Simulation summary

Task: estimate the r²SCAN result for the Ru-Co-Al compound RuCo4Al5 in Cmmm, #65.
Answer: volume per atom 12 Å³ per atom

Task: estimate the r²SCAN+rVV10 result for InCoGaF6 (indium cobalt gallium fluoride) in C2, #5.
Answer: largest on-site spin moment 2.690 Bohr magnetons

Task: estimate the r²SCAN result for Zr3Ta5N6 (zirconium tantalum nitride) in C2/m, #12.
Answer: formation energy from the elements -1.2 eV per atom

Task: estimate the ωB97X result for H2Ca2O3 in P-3m1, #164 (-1.6% axial strain in the [11-20] direction).
Answer: calculated energy band gap 10.5 eV